DFT results

Formula, Symmetry, System, Theory, Remark, Result
Ti2WAl, Fm-3m, "Al_{W}⁰ center, relative to the pure elements, supercell of 32 atoms", TM, doubtful: it includes the strain energy of another functional's geometry, formation energy -1.31 eV
Sr4PSe2, Cmcm, "Te_{P} center, 1 in every 6 substituted", TM, -, density of states N(E) averaged over approximately E_F ± 0.4 eV 0.469 states/eV per atom